Calculated properties

Crystal, Case, Functional, Remark, Result
PH* → H* + P* on Cu(111), -, harmonic transition-state theory on optB88-vdW//rev-vdW-DF2, the same calculation in rev-vdW-DF2 missed its lab check on barriers, "log10(k1/s⁻¹), forward step, T = 200 °C 8.9; log10(k1/s⁻¹), forward step, T = 300 °C 9.6; log10(k1/s⁻¹), forward step, T = 400 °C 10.1; log₁₀(k_−1/s⁻¹), reverse step, per site with θ = 1 for each reacting adsorbate, T = 300 °C 9.1"
the reaction Al(CH3)2Cl* + RuCl2(CO)3* → Al(CH3)2Cl2* + RuCl(CO)3* on Al/Ru-terminated RuAl(110), -, harmonic transition-state theory on rev-vdW-DF2, "this method missed its lab check on barriers; a lower minimum lies just before the saddle; only an estimate, as no saddle converged; further bonds break past the saddle", "log10 k_fwd (s⁻¹ per site, unit coverages) at 200 °C 13.0; log10 k_fwd (s⁻¹ per site, unit coverages) at 300 °C 13.1; log10 k_fwd (s⁻¹ per site, unit coverages) at 400 °C 13.1"
reaction Al(N(CH3)2)(hfac)* → Al(N(CH3)2)* + hfac* on Al/Cu-terminated η2-CuAl(001) (axes b < c < a), hfac: hexafluoroacetylacetonate, harmonic transition-state theory on optB88-vdW//rev-vdW-DF2, "the same calculation in rev-vdW-DF2 missed its lab check on barriers; the barrier may be too low, as DFT didn't follow the whole path", "log10(k1/s⁻¹), forward step, T = 200 °C -0.7; log10(k1/s⁻¹), forward step, T = 300 °C 1.8; log10(k1/s⁻¹), forward step, T = 400 °C 3.6; log₁₀(k_−1/s⁻¹), reverse step, per site with θ = 1 for each reacting adsorbate, T = 300 °C 7.5"
the reaction Rh(C2H4)2(acac)* → Rh(CH3C(O)CHC(CH2)O)(C2H4)2* + H* on Rh(111) precovered with 5.7 NH per nm², "1.57 nm² cell, acac: acetylacetonate", harmonic transition-state theory on rev-vdW-DF2, "this method missed its lab check on clean surfaces' barriers; the barrier may be far too high, as the path may not begin at the reactant's lowest pose; may be too fast, as any rise to the separated fragments isn't counted", "log10(k1/s⁻¹), forward step, T = 200 °C 0.5; log10(k1/s⁻¹), forward step, T = 300 °C 2.3; log10(k1/s⁻¹), forward step, T = 400 °C 3.5"